Simulation summary

InCs2Cl5 (P4/mmm), +1% uniaxial strain along [100] / LDA (remark: doubtful) / hole eff. mass (directional harmonic avg.): 1.851 m_e
γ-MgH2 (Pbcn), +1.6% uniaxial strain along [010] / TM / hole eff. mass (directional harmonic avg.): 1.268 m_e / elastic strain energy: 0.429 meV/atom / uniaxial stress (+ tensile, − compressive): 1.131 GPa
C2H4Bi4 (Cc) / MGGAC (remark: doubtful) / hole eff. mass (directional harmonic avg.): 0.651 m_e
Ga4Al3N3As4 (Imm2) / r²SCAN (remark: doubtful) / hole eff. mass (directional harmonic avg.): 0.180 m_e
ZrMgSi2O7 (C2) / vdW-DF / hole eff. mass (directional harmonic avg.): 2.774 m_e
ordered Ga0.5Al0.5N (Cm), -1.6% biaxial strain in the (001) plane / r²SCAN / hole eff. mass (directional harmonic avg.): 0.637 m_e / elastic strain energy: 7.482 meV/atom / mean biaxial stress (tension positive): -6.729 GPa
CO2-III (Cmce), at 4 GPa / rVV10 / hole eff. mass (directional harmonic avg.): 2.160 m_e
InTlF2 (Amm2) / r²SCAN (remark: doubtful) / hole eff. mass (directional harmonic avg.): 1.164 m_e
SnAsSe (Pnna), on the lattice of GeAsSe / rev-vdW-DF2 / hole eff. mass (directional harmonic avg.): 0.513 m_e
MgHgTe2 (Pmn21) / rSCAN / hole eff. mass (directional harmonic avg.): 0.433 m_e
HfBaAs2O8 (P-3m1), on the lattice of BaHfP2O8 / LMBJ (remark: doubtful) / hole eff. mass (directional harmonic avg.): 2.529 m_e
PtZrS4 (P2/m), -1% biaxial strain in the (100) plane / LDA / hole eff. mass (directional harmonic avg.): 0.622 m_e
Ti2YLiO6 (R3), +0.5% uniaxial strain along [11-20] / r²SCAN (remark: doubtful) / hole eff. mass (directional harmonic avg.): 6.378 m_e
Bi2CaSiO6 (R3) / r²SCAN / hole eff. mass (directional harmonic avg.): 1.966 m_e
Ag2KPCl6 (R3) / HSE06 (remark: doubtful) / hole eff. mass (directional harmonic avg.): 2.085 m_e
Rb2TaSBr5 (I4mm), on the lattice of Cs2TaSBr5 / HSE06 (remark: doubtful) / hole eff. mass (directional harmonic avg.): 1.682 m_e
SnZrLaKO6 (P-421m) / PBEsol / hole eff. mass (directional harmonic avg.): 1.336 m_e / ΔE relative to the I-4 configuration: 5.145 meV/atom
ordered Cd0.25Mg0.75Se0.5Te0.5 (R3m) / r²SCAN+rVV10 / hole eff. mass (directional harmonic avg.): 0.493 m_e
TaRbCl6 (Cmme), at 2.5 GPa / optB88-vdW / hole eff. mass (directional harmonic avg.): 2.533 m_e
Sn2ScNaO6 (R3) / PBEsol (remark: doubtful) / hole eff. mass (directional harmonic avg.): 3.313 m_e
AgF2H (R-3m), +2% biaxial strain in the (0001) plane / PBEsol (remark: doubtful) / hole eff. mass (directional harmonic avg.): 4.465 m_e
C2H6Mg (P21/c) / rVV10 / hole eff. mass (directional harmonic avg.): 1.950 m_e
ordered Ga0.25Sc0.75N (Imm2) / r²SCAN / hole eff. mass (directional harmonic avg.): 0.408 m_e
Pb3MgTeS2Se (P1), at 1 GPa / r²SCAN / hole eff. mass (directional harmonic avg.): 0.273 m_e